{"compound": "low-density a-InGaZnO4 model with ρ = 5.53 g·cm⁻³", "system": "In atom (neighbours O at 2.06, 2.09, 2.30, 2.35 and 2.38 Å; H at 1.92 Å; nearest metal Zn at 3.14 Å; 1.92 Å from the defect) at an O vacancy holding two H (charge +2; as one H on metal and a hydroxyl; the missing O was bonded to 2 In and 1 Zn; nearest metals In at 2.1 Å, In at 2.1 Å, Zn at 2.6 Å, Zn at 3.6 Å and Zn at 3.6 Å)", "method": "LAK on r²SCAN geometries", "remark": "such values missed their lab check, which had only other elements; a learned potential made the glass; the sign means little, as η is near 1", "¹¹⁵In quadrupolar coupling constant C_Q [MHz]": 238, "electric field gradient asymmetry parameter": 0.99}